Simulation summary

compound	space group	system	theory	remark	result
PbCuSeTe	Pmn2<sub>1</sub>	-	r²SCAN+rVV10	-	density of states within about 0.2 eV of the Fermi energy 0.493 states/eV per atom
Al<sub>2</sub>ScYN<sub>4</sub>	C2/m	+2.4% biaxial strain in the (010) plane, other dimensions held	DFT-PBEsol	-	theoretical minimum vertical band gap 1.469 eV
HfSn2Se6	P-3m1	-	r²SCAN+D3(BJ)	without LO-TO splitting	maximum zone-center phonon frequency (no LO-TO splitting) 264 cm⁻¹
Sc2S3	Pbcn	-	DFT-PBEsol	-	lowest ω<sub>opt</sub>(Γ) (< 0 if imaginary) 41.78 cm⁻¹
CuCdCsSe<sub>2</sub>	Cmme	-	DFT-PBEsol	-	static dielectric constant 10.8
LiZnAsO4	I-4	-	SevenNet-l3i5+D3(BJ) (machine-learned potential)	without LO-TO splitting	maximum zone-center phonon frequency (no LO-TO splitting) 776 cm⁻¹
NiIrBa<sub>2</sub>O<sub>6</sub>	Fm-3m	+3% biaxial strain in the (001) plane	DFT-HSE06	without LO-TO splitting	maximum zone-center phonon frequency (no LO-TO splitting) 757 cm⁻¹
tetragonal SiS<sub>2</sub>	-	+3.38% shear strain between [110] and [001]	HSE12	-	theoretical electronic band gap 4.54 eV
Al<sub>4</sub>ScLuS<sub>8</sub>	C2/m	-	DFT-HSE06	-	density of states within about 0.4 eV of the Fermi energy 0.258 states/eV per atom
Al<sub>2</sub>InNAs<sub>2</sub>	P3m1	-	SCAN0	-	atomic volume 19.6 Å³/atom
PdYAs	P6<sub>3</sub>mc	-	MACE-MPA-0 (machine-learned potential)	-	atomic volume 20.1 Å³/atom
AuPt<sub>2</sub>Mg<sub>3</sub>	P4/mmm	-	r²SCAN-L	-	heat of formation -0.76 eV atom⁻¹
CaYNO	P4/mmm	-	DFT-HSE06	-	theoretical electronic band gap 1.76 eV
CsAgSn2O3	C2	-	DFT-PBEsol	-	CBM effective mass 0.60 m_e
GaAlSrPo<sub>4</sub>	I222	-	HISS	-	atomic volume 35.8 Å³/atom
ZnMg<sub>3</sub>Ge<sub>4</sub>O<sub>12</sub>	C2	-	DFT-PBEsol	-	average ε<sub>∞</sub> 3.640; long-wavelength index of refraction (isotropic average) 1.908
Zr<sub>3</sub>HfSe<sub>6</sub>Te<sub>2</sub>	P3m1	-	mBEEF	doubtful: it includes the strain energy of another functional's geometry	heat of formation -1.30 eV atom⁻¹
Cd<sub>4</sub>BeS<sub>5</sub>	I-4	at 1 GPa	N12	-	average ε<sub>∞</sub> 5.657; long-wavelength index of refraction (isotropic average) 2.378; optical birefringence (extraordinary minus ordinary) 0.010
alpha′-InAg<sub>3</sub>	Pm-3m	-	PET-MAD-S 1.6 (machine-learned potential)	-	lowest ω<sub>opt</sub>(Γ) (< 0 if imaginary) 92.61 cm⁻¹
CaK<sub>2</sub>H<sub>3</sub>F	Immm	-	PBEsol+D4	-	CBM effective mass 0.74 m_e
LiAgSrGe<sub>2</sub>	I-4m2	on the lattice of SrAgCuGe2	DFT-r2SCAN	-	average nearest-neighbor distance ⟨d<sub>NN</sub>⟩ 2.661 Å; Li-site bond length averaged over the 4 nearest neighbours 2.611 Å
Ir4As4Se3S	R3	-	PET-OMAD-S (machine-learned potential)	without LO-TO splitting	maximum zone-center phonon frequency (no LO-TO splitting) 338 cm⁻¹
NiCrBaAs<sub>2</sub>	I-4m2	+2.4% biaxial strain in the (100) plane	r²SCAN+rVV10	doubtful	theoretical electronic band gap 0.00 eV
Ru<sub>4</sub>Ca<sub>2</sub>Sr<sub>2</sub>SiGe<sub>3</sub>	I4mm	+2.4% biaxial strain in the (001) plane	DFT-PBEsol	-	lowest ω<sub>opt</sub>(Γ) (< 0 if imaginary) 94.15 cm⁻¹
RhAgSrH<sub>6</sub>	F-43m	-	PBEsol+SOC	doubtful: it includes the strain energy of another functional's geometry	heat of formation -0.34 eV atom⁻¹
Pt<sub>7</sub>CuGe<sub>2</sub>	Cm	-	DFT-PBEsol	-	atomic volume 15.6 Å³/atom
HfSi<sub>2</sub>C<sub>3</sub>	P3m1	-	TASK	-	hole conductivity effective mass (directional harmonic mean) 2.139 m_e
MoBiN<sub>3</sub>	Pmc2<sub>1</sub>	-	DFT-PBEsol	-	theoretical minimum vertical band gap 0.747 eV
ZnAsS<sub>3</sub>	C2/m	+1.5% biaxial strain in the (001) plane	DFT (LDA)	-	theoretical electronic band gap 1.12 eV
ZnPt<sub>2</sub>Au	I-4m2	-	MACE-MPA-0 (machine-learned potential)	-	G<sub>VRH</sub> 35.25 GPa; VRH-averaged elastic modulus E 98.70 GPa; C<sub>11</sub> 186.0 GPa; C<sub>12</sub> 156.7 GPa; C<sub>13</sub> 149.3 GPa; C<sub>33</sub> 202.0 GPa
MnAlGe	I4mm	-	DFT-HSE06	-	theoretical minimum vertical band gap 2.102 eV
OsKCsO<sub>4</sub>	I-4	-	DFT-HSE06	-	theoretical electronic band gap 2.62 eV